Simulation summary

With PBE0-D3(BJ) on r2SCAN+rVV10 geometries, we obtain for the reaction Si-O + HCl → Si-Cl + H-O of one molecule with one Si-O bond in densified amorphous SiO2 (at one 1.64 Å bond picked for a low transition state, with the attacked Si bonded to 4 O, and the leaving O to 2 Si at an angle of 133° to the bond) (remark: the same calculation in r2SCAN+rVV10 missed its lab check on reaction energies; the glass is a bond-switching model) a reaction energy (from the free gas and the empty glass, negative if favourable) of 0.31 eV. With PBEsol on HSE06 geometries, we obtain for a defect pair of a substitutional oxygen impurity at the nitrogen site and a substitutional zinc impurity at the aluminum site in 2H-AlN (charge +1, spin 1/2, about Cs symmetry, nucleus: N with 4 Al at 1.88 to 1.90 Å, 2.96 Å from the atom with the most spin) an isotropic ¹⁴N hyperfine coupling a of 1.18 MHz, an axial ¹⁴N hyperfine coupling b (A∥ = a + 2b) of 2.29 MHz, a quadrupole coupling eQVzz/h of ¹⁴N of 0.28 MHz and a net spin on the atom (in its Voronoi cell) of 0.043 electrons. Calculations on the reaction Ti(cyclo[CCHCHCHCH])(CH3)2(Cp)* → Ti(CH3)2(Cp)* + cyclo[CCHCHCHCH]* on Si/Ti-terminated C54-TiSi2(131) (axes a < b < c) with optB88-vdW//rev-vdW-DF2 (remark: this method puts whole depositions too far uphill; an adsorbate's ring lies on the surface, and has nearly left its metal) yield a reaction energy (each species adsorbed separately) of -1.93 eV. Calculations on O2 adsorbed on CH2CHCH2-precovered Ir(211) with 1.8 CH2CHCH2 per nm² (1.09 nm² surface supercell) with rev-vdW-DF2 (remark: this method missed its lab check on clean surfaces) yield an adsorption energy (negative if bound) of -2.60 eV. With HISS, we obtain for Fe on Ga's site next to interstitial H in β-Ga2O3 in C2/m (on the Ga site with 6 O neighbours at a mean 2.00 Å, net spin 5 μB at charge +1 and 4 μB at charge 0, in a metastable form at charge +1) a mass-weighted displacement ΔQ between the charge states (+1/0) of 1.88 amu^½ Å and a largest displacement of an atom between the charge states (+1/0) of 0.45 Å. With r2SCAN, we obtain for an O atom (bonded to 1 Ga and 2 Zn; 3.27 Å from the defect) at interstitial H (charge -1; as H on metal; nearest metals Ga at 1.5 Å, Ga at 3.3 Å, Zn at 3.3 Å, Ga at 3.3 Å and Ga at 3.4 Å) in amorphous Ga-Zn mixed oxide with a molar Ga-to-Zn ratio of 2:1 (remark: such values missed their lab check; a learned potential made the glass; usually not the lowest form at this charge; includes a lasting rearrangement of the glass) a quadrupole coupling C_Q of ¹⁷O of 4.76 MHz and a field-gradient asymmetry η of 0.25. Calculations on the ligand transfer F* + SOCl2 → Cl* + SOFCl, which hands Cl to the added Al atom (originally bonded to 5 F) on AlF3/α-AlF3(01-12) with one AlF3 unit added (surface unit cell of 1.92 nm²) with RPBE//r2SCAN+rVV10 (remark: not checked against measurements) yield an adsorption energy before reaction (negative if bound) of -0.33 eV, a reaction energy (from the separated reactants to the separated products) of 0.61 eV, a reaction energy (from the separated reactants to the adsorbed products, before desorption) of 0.25 eV, a desorption energy of the gaseous product of 0.36 eV and a reaction energy (from the separated reactants to the separated products, in the surface's lowest form found) of 0.32 eV. With rev-vdW-DF2, we obtain for the reaction 10 HfCp2Cl2(g) + 2 Si2Cl6(g) + 57/2 H2(g) → Hf5Si4(s) + 5 HfCl4(g) + 85/2 C2H2(g) + 15 CH4(g) + 12 HCl(g) (remark: this method missed its lab check, putting depositions too far uphill) an electronic reaction energy of 97.83 eV, a reaction free energy with each gas at 1 bar (200 °C) of 66.15 eV, a reaction free energy with each gas at 1 bar (300 °C) of 59.75 eV and a reaction free energy with each gas at 1 bar (400 °C) of 53.39 eV. Calculations on an O atom (neighbours Ga at 1.93 Å (which has 4 O), In at 2.08 Å (5 O), In at 2.23 Å (6 O); 1.95 Å from the defect) at an O vacancy (charge +2; the missing O was bonded to 3 In and 1 Zn; nearest metals In at 2.1 Å, In at 2.4 Å, In at 2.7 Å, Zn at 2.8 Å and Zn at 3.4 Å) in amorphous mixed oxide of indium, gallium and zinc in the atomic proportions 2:1:3 (1 eV broadening, energies calibrated against the measured ZnO peak) with r2SCAN with half a core hole (remark: not checked against measurements; a learned potential made the glass; includes a lasting rearrangement of the glass) yield a peak cross-section of the O K-edge absorption (1st of 4 peaks) of 1.12 Mb, a peak cross-section of the O K-edge absorption (2nd of 4 peaks) of 0.95 Mb, a peak cross-section of the O K-edge absorption (3rd of 4 peaks) of 0.56 Mb and a peak cross-section of the O K-edge absorption (4th of 4 peaks) of 0.60 Mb. Calculations on interstitial hydrogen near the HfSiO4/Si(001) heterointerface (0.2 Å into the amorphous HfSiO4 from interface 1, the upper (001) face of Si against HfSiO4, bonded to 1 Hf + 1 Si at charge +1, bonded to 1 Si at charge -1) with HSE06 (remark: one site in one model; one charge is only metastable; includes a wider rearrangement of the stack; not converged with the cell's size; this method missed its lab check) yield a transition level above valence band of Si (+1/-1) of 1.23 eV, a transition level below conduction band of Si (+1/-1) of -0.11 eV, a transition level above valence band of amorphous HfSiO4 (+1/-1) of 3.99 eV and a transition level below conduction band of amorphous HfSiO4 (+1/-1) of 1.91 eV. Calculations on Ni3Al in Pm-3m (Cu₃Au-type, simple shear on the (111) plane in the [11-2] direction, other stress components relaxed) with r2SCAN (remark: the same calculation in PBEsol missed its lab check; in PBEsol an instability sets in before the peak) yield an ideal shear strength (first peak of the true stress) of 5.62 GPa. Calculations on an O atom (bonded to 1 In and 2 Ga at 1.83 to 2.10 Å) in amorphous In-Ga mixed oxide with a molar In-to-Ga ratio of 1:5 (quenched sample no. 4, free of defects) with r2SCAN (remark: such values missed their lab check; a learned potential made the glass) yield a quadrupole coupling C_Q of ¹⁷O of 5.72 MHz and a field-gradient asymmetry η of 0.33. With PBEsol, we obtain for the band of the bend of NH bonded to three Ga (the higher in wavenumber of 2 such; one mode per cell) at the reacting site before the step N-H* + SiMe3(NMe2) → N-SiMe3* + HNMe2 on GaN(10-10) surface with each top-layer Ga capped by one NH2 and each top-layer N by one H (1.0 nm² supercell) a harmonic wavenumber of 1035 cm-1. With r2SCAN, we obtain for an O atom (bonded to 2 Ga and 1 Zn; 3.24 Å from the defect) at interstitial H (charge +1; as a hydroxyl; nearest metals Ga at 2.4 Å, Zn at 2.6 Å, Zn at 2.6 Å, Ga at 2.6 Å and Zn at 2.7 Å) in amorphous Ga-Zn mixed oxide with a molar Ga-to-Zn ratio of 1:1 (remark: not checked against measurements; a learned potential made the glass; without the cell's charged background, about 0.2 eV higher per unit of positive charge; with the core hole its sign may differ) an initial-state O 1s binding-energy shift (relative to its element's mean in the defect-free film) of 0.47 eV and an initial-state O 1s binding-energy shift (relative to the same atom without the defect) of 0.03 eV. With r2SCAN-D4//ωB97X-D3(BJ), we obtain for the gas-phase protolysis SiBr3NH2 + NH3 → SiBr2(NH2)2 + HBr (remark: the same calculation in ωB97M-V missed its lab check on activation energies) an activation enthalpy at 298 K (from separated reactants, singlet path) of 8.5 kJ/mol. With DD-r2SCAN + one-dimensional multiphonon theory with HSE06 coupling, we obtain for a substitutional fluorine impurity at the oxygen site in α-BeO (M_tot = 1 μ_B at q = -2, M_tot = 0 μ_B at q = -3, metastable state at q = -2) (remark: it has rearranged away from the named sites; one charge is never the lowest (negative U); one vibration describes it poorly; the repulsion is overstated; depends on where the coupling is taken; such values missed their lab check badly, and real capture can be far faster) a direct multiphonon capture cross-section at 300 K (electron capture at charge -2) of 6.9e-20 cm². With r2SCAN+rVV10//rev-vdW-DF2, we obtain for Ta(CH3O)3 adsorbed on Al-terminated Al3Ta(110) precovered with 10.8 O per nm² (1.4 nm² cell) (remark: the same calculation in rev-vdW-DF2 missed its lab check on clean surfaces; the surface itself rearranges; the layer rearranges into a lower form than its reference) a formation energy (against Ta(s), CH4(g), H2O(g) and H2(g)) of -2.18 eV and a change in adsorption energy from the clean surface (positive if weaker) of -1.95 eV. Calculations on a Zn atom (bonded to 4 O at 1.92 to 2.07 Å) (the higher in coupling of 2 such) in amorphous In-Zn oxide (In:Zn = 1:5) (defect-free, quenched sample 6) with r2SCAN (remark: such values missed their lab check; a learned potential made the glass) yield a quadrupole coupling C_Q of ⁶⁷Zn of 25.5 MHz and a field-gradient asymmetry η of 0.70. With r2SCAN+rVV10, we obtain for Ir/Zr(0001) (single adatom, B step, triangular microfacet) (remark: this method missed its lab check on barriers; the slab's magnetism may be an artefact) a hopping barrier on the upper terrace of 0.365 eV, a hopping barrier along the step's foot of 0.150 eV, a barrier for descending the step by a hop, from its upper edge of 1.949 eV, a Ehrlich-Schwoebel barrier by a hop (descent saddle less terrace saddle) of 1.438 eV, a barrier for descending the step by exchange, from its upper edge of 0.312 eV and a Ehrlich-Schwoebel barrier by exchange (descent saddle less terrace saddle) of -0.199 eV. With r2SCAN, we obtain for a Zn atom (bonded to 5 O; to 4 O without the defect; 2.55 Å from the defect) at interstitial H (charge -1; as a hydroxyl; nearest metals Ga at 2.5 Å, Zn at 2.5 Å, Zn at 2.6 Å, Ga at 2.7 Å and In at 2.9 Å) in amorphous mixed oxide of indium, gallium and zinc in the atomic proportions 1:3:2 (remark: such values missed their lab check; a learned potential made the glass; metals trap two of the electrons, and in HSE06 such forms are almost never as stable as charge +1; includes a lasting rearrangement of the glass) a quadrupole coupling C_Q of ⁶⁷Zn of -16.8 MHz and a field-gradient asymmetry η of 0.41. Calculations on the displacement of 4 H2O from [Bi(H3SiO4)(H2O)7]²⁺(aq) by H3SiO4⁻(aq) to form [Bi(H3SiO4)2(H2O)3]⁺(aq) (ligand, in any protonation state: silicate) with ωB97M-V/SMD//B3LYP-D4 with no outer waters (remark: this method missed its lab check; the method's mean absolute error on like measurements is 9.3 log units) yield a log10 of the binding constant at 25 °C of 18.4 and a standard Gibbs energy of reaction at 25 °C of -104.8 kJ/mol. With LDA, we obtain for the manganese-containing Σ = 3 (110) twist boundary in body-centred cubic Mo (taking the place of molybdenum atoms, 1.19 solute atoms per square nanometre) (remark: the functionals differ on the solute's moment) a magnetic moment of the Mn solute of 1.96 μB. With DD-r2SCAN, we obtain for a defect pair of a substitutional niobium impurity at the zirconium site and a substitutional strontium impurity at the zirconium site in monoclinic ZrO2 in P2_1/c (ground-state configuration in each charge state) (remark: not checked against measurements) a relaxation volume (charge -1, Fermi level at the valence band top) of 9.3 Å³, a relaxation volume (charge -1, Fermi level at the conduction band bottom) of 9.0 Å³, a slope of the formation energy with tensile biaxial strain in the (001) plane (charge -1, Fermi level at the valence band top) of -182 meV/% and a slope of the formation energy with tensile strain under uniaxial stress along [100] (charge -1, Fermi level at the valence band top) of -86 meV/%. Calculations on Si-terminated HfSi(210) (lattice constants b < c < a) with adsorbed SiI3N(CH3)2 with detailed balance with unit sticking on rev-vdW-DF2 (remark: this method missed its lab check on binding energies; an adsorbate has partly split; some starts fell apart, so it may be short-lived) yield a log10 of the desorption rate constant in s⁻¹ (200 °C) of -8.5, a log10 of the desorption rate constant in s⁻¹ (300 °C) of -4.0 and a log10 of the desorption rate constant in s⁻¹ (400 °C) of -0.9.